First-principles data

rhombohedral MgHf3S6 (R-3) was studied in r2SCAN+rVV10, where its shear modulus G equals 42 GPa and its E-modulus equals 104 GPa.
kesterite-type Ag2ZnGeSe4 was studied in DFT-HSE06, where its calculated Eg equals 1.25 eV.
hexagonal ordered InSe0.75S0.25 (P6_3mc) was studied in r2SCAN+rVV10, where its density equals 5.27 g/cm3, its signed distance to the hull of all other phases (positive above) equals 8 meV/atom and its atomization energy per atom equals 3.38 eV/atom.
Within DFT-PBEsol, tetragonal Cu3Ge (I4/mmm) is found to have a volume per atom of 12.2 Å³ per atom.